CdSe2Te2Zn3 in Amm2, no. 38, substitutional antimony impurity at the tellurium site (Sb_Te) (next to 2 Cd and 2 Zn), 1 in 8 | r2SCAN+D3(BJ) | net spin moment of the cell 0.998 μB | largest spin moment on one atom 0.244 μB
FePt2W(110) in P4/mmm, no. 123, 7.7 Å film | DFT-r2SCAN | calculated band gap 0.00 eV
AlK3O3 in C2/m, no. 12, substitutional cadmium impurity at the aluminum site (Cd_Al), 1 in 4 | DFT-r2SCAN | net spin moment of the cell 1 μB | largest spin moment on one atom 0.389 μB
Al2La3Mg(110) in P4/mmm, no. 123, 10.6 Å film | r2SCAN+SOC | surface energy 0.86 J/m2
HfMg2O10Ti3 in Cm, no. 8 | DFT-r2SCAN | energy of formation -3.40 eV/atom
Al2NbRhRu2 in P4mm, no. 99, substitutional nickel impurity at the ruthenium site (Ni_Ru) (8-fold site), 1 in 8 | DFT-r2SCAN | substitution energy 0.24 eV
IrPtSi in F-43m, no. 216, substitutional germanium impurity at the silicon site (Ge_Si), 1 in 8 | DFT-r2SCAN | lattice constant a 5.654 Å | mean distance from the doped site to its 8 nearest neighbours 2.483 Å | change in volume per atom 0.896 %
GeInTe3 in P-31m, no. 162, substitutional bismuth impurity at the tellurium site (Bi_Te), 16.7% Bi | r2SCAN+D3(BJ) | lattice constant c 7.268 Å | mean distance from the doped site to its nearest neighbour 2.727 Å | change in volume per atom -0.669 %
Ba2O3Zn in C2/c, no. 15, substitutional cesium impurity at the barium site (Cs_Ba) (site 1 of 2), 1 in 8 | BLYP (remark: doubtful: it includes the strain energy of another functional's geometry) | substitution energy 3.93 eV
Ba3CaAu2O4Cl2 in Pm | SevenNet-0 (machine-learned potential) | transverse speed of sound in a polycrystal 1.722 km/s | elastic Debye temperature 197.2 K
BaZn2 in Imma, no. 74 | WC | density of states within about 0.4 eV of the Fermi level 0.682 states/eV per atom
Ca3In3Mg2(010) in Immm, no. 71, 12.3 Å film | DFT-PBEsol | work function 3.33 eV
PPtRu, (110) thin film, about 8 Å thick, with Ir for the outermost Pt | vdW-DF-cx | density of states within about 0.2 eV of the Fermi level 0.774 states/eV per atom
Hg3SeTe2(100) in I-4m2, no. 119, 4.5 Å film | HSE03 | calculated band gap 1.56 eV
As3MgRh6Si in P-6m2, no. 187, substitutional cadmium impurity at the magnesium site (Cd_Mg), 25% Cd | DFT-r2SCAN | lattice constant a 7.231 Å | lattice constant c 3.610 Å | mean distance from the doped site to its 12 nearest neighbours 3.022 Å | change in volume per atom 0.230 %
MoNbW4(100) in C2/m, no. 12, 11.7 Å film | DFT-HSE06 | work function 4.29 eV
Br6Ca2Pb, substitutional chlorine impurity at the bromine site (Cl_Br) (next to 1 Ca and 2 Pb) in a sheet, 1 in 18 | DFT-r2SCAN | substitution energy -0.31 eV
Ag3In2Sn2(110) in C2/m, no. 12, 9.0 Å film | DFT-HSE06 | calculated band gap 0.00 eV
wurtzite ZnSe in P63mc, Zr substituting for Zn, 1 in 24 | DFT-PBEsol (remark: doubtful: the moment doesn't fit the electron count, so bands are partly filled on this k-mesh) | net spin moment of the cell 1.75 μB | largest spin moment on one atom 0.878 μB
CuO2 in R-3m, no. 166 | r2SCAN+D3(BJ) | density of states within about 0.2 eV of the Fermi level 0.891 states/eV per atom | mean Fermi velocity 2.262 10⁵ m/s
Hg4SeTe4Zn in I-4, no. 82, substitutional aluminum impurity at the mercury site (Al_Hg), 1 in 12 | PET-OMat-S (machine-learned potential) | substitution energy -0.73 eV
AsCu2NiS4 in I-42m, no. 121, substitutional cobalt impurity at the copper site (Co_Cu), 1 in 8 | DFT-PBEsol | density of states within about 0.4 eV of the Fermi level 0.558 states/eV per atom
GeP4Sn3 in C2/m, no. 12 | PET-OMat-S (machine-learned potential) (remark: doubtful: it includes the strain energy of another functional's geometry) | energy of mixing from GeP and SnP in the R-3m structure 15.62 meV/atom
W2Cr, (101) film, about 12 Å thick ({310} on the underlying cubic axes), with Mo for the outermost W | DFT-PBEsol | density of states within about 0.2 eV of the Fermi level 0.787 states/eV per atom